ordered In₀.₈Ga₀.₂As in #160 | PET-OMAD-S (machine-learned potential) | formation energy -0.20 eV per atom
NbCo4Ag in F-43m, neutral O interstitial, 24-atom cell | r²SCAN | density of states within about 0.4 eV of the Fermi level 0.845 states/eV per atom | spin polarisation near the Fermi level -45.30 % | net spin moment of the cell 22.65 μB | largest spin moment on one atom 1.806 μB
BaSr2Pd2 in Cmc21, (110) surface, 13.2 Å film | GGA-PBEsol | density of states within about 0.2 eV of the Fermi level 0.505 states/eV per atom
NpAl2 in Fd-3m, neutral Np vacancy, 24-atom cell | r²SCAN | density of states within about 0.4 eV of the Fermi level 0.790 states/eV per atom | spin polarisation near the Fermi level 44.73 % | net spin moment of the cell 30.47 μB | largest spin moment on one atom 3.858 μB
ordered Ti₀.₂₅Hf₀.₇₅Se₂ in #10 | r2SCAN-L (remark: doubtful: the gap is so narrow that the bands may be inverted) | hole mass (harmonic mean over directions) 0.233 m_e
CsVN2 in Fd-3m | GGA-PBEsol | density 4.961 g/cm³ | mean distance to the nearest neighbour 2.202 Å | lattice constant a 8.278 Å | mean distance from Cs to its 20 nearest neighbours 3.493 Å
MgAs₂O₆ in #162 | r2SCAN+D3(BJ) (remark: doubtful) | hole mass (harmonic mean over directions) 3.169 m_e
Y₈GeAs₃Te₃ in #166, neutral H interstitial defect, 30-atom cell | r2SCAN+SOC | density of states within about 0.4 eV of the Fermi level 0.391 states/eV per atom
Ti₃SiO₈ in #6, substitutional Bi impurity at the Ti site (site 3 of 3), 1 in 6 | MS0 (remark: doubtful: it includes the strain energy of another functional's geometry) | substitution energy 8.38 eV
Sr5CaZn4 in P4/mmm, (110) surface, 5.4 Å film | LDA | work function 1.44 eV
GaNiMgSr in #160, substitutional La impurity at the Sr site, 1 in 8 | HSE06 | density of states within about 0.4 eV of the Fermi level 0.519 states/eV per atom
SnVNb₁₄ in #123, substitutional Zr impurity at the Nb site (site 3 of 5), 1 in 28 | HSE06 | density of states within about 0.4 eV of the Fermi level 0.917 states/eV per atom
VMo₃S₆Se₂ in #156, neutral O interstitial defect, 36-atom cell, from the pure elements | HSE06+D3(BJ) (remark: doubtful: it includes the strain energy of another functional's geometry) | formation energy -0.31 eV
CaAl2O4 in P21/m | DD-r2SCANH | median energy of the optical transitions 16.10 eV
In₅As₃S₃ in #6, substitutional Cd impurity at the In site (next to 4 As), 1 in 15 | GGA-PBEsol | substitution energy 0.84 eV
Cu₂AgPt in #166, (112̄0)-oriented surface, 6.8 Å film | EAM (force field) | surface energy 1.84 J/m²
PbSnK₄Se₂Te₂ in #6 | PET-OMAD-S (machine-learned potential) | shear modulus (Hill average) 8.53 GPa | Young's modulus (Hill average) 21.36 GPa | highest zone-centre vibration of the computed cell 215.4 cm⁻¹ | energy of mixing from K2PbSeTe and K2SnSeTe in the P21/m structure -0.096 meV/atom | Poisson's ratio (Hill average) 0.253 | longitudinal speed of sound in a polycrystal 2.609 km/s
Ga₂CuHf₂ in #127 | HSE06 | theoretical band gap 0.00 eV
Sn₂CaO₃ in #62 | LDA | volume 17.3 Å³ per atom
Sr5Ge2Sb in Fmmm, neutral Ge vacancy, 32-atom cell | HSE06 | density of states within about 0.4 eV of the Fermi level 0.347 states/eV per atom
Ag4CuIn in P4/mmm, Au substituting for Ag (13-fold site), 1 in 16 | r²SCAN | density of states within about 0.4 eV of the Fermi level 0.286 states/eV per atom
Ga₂SrO₄ in #122, neutral Sr self-interstitial, 28-atom cell, from the pure elements | GGA-PBEsol | formation energy 2.06 eV
PtPd₅Nb₄ in #38 | r²SCAN | volume 15.9 Å³ per atom
Ni₄SrO₈ in #166 | vdW-DF-cx | density of states within about 0.4 eV of the Fermi level 0.651 states/eV per atom | spin polarisation near the Fermi level 47.69 % | largest spin moment on one atom 0.924 μB
PdRh₂ in #139, (100)-oriented surface, 8.1 Å film | r²SCAN | work function 4.62 eV
Ga₅NAs₄ in #44, neutral antisite As on the Ga sublattice (next to 4 As), 30-atom cell, from the pure elements | HSE06 (remark: doubtful: it includes the strain energy of another functional's geometry) | formation energy 2.47 eV
Pt2AgB in R3m, (11-20) surface, 6.0 Å film | GGA-PBEsol | surface energy 1.46 J/m²
Pd₅Fe in #65, (010)-oriented surface, 11.4 Å film | PBEsol+DMFT | theoretical band gap 0.00 eV
Nb2WMo3 in Cmmm, neutral W vacancy, 36-atom cell | r²SCAN | mean outward shift of the defect site's first shell of neighbours -0.023 Å | largest shift of a host atom 0.044 Å
Sc₂SiS in #63, substitutional Ge impurity at the Si site, 1 in 8 | GGA-PBEsol | density of states within about 0.4 eV of the Fermi level 0.506 states/eV per atom
AlAg₂NaF₆ in #148, neutral Li interstitial defect, 30-atom cell, from the pure elements | HSE06 (remark: doubtful: it includes the strain energy of another functional's geometry) | formation energy 0.04 eV
Zn₃Sr₃SiGe₂ in #155 | r²SCAN | bulk modulus 53 GPa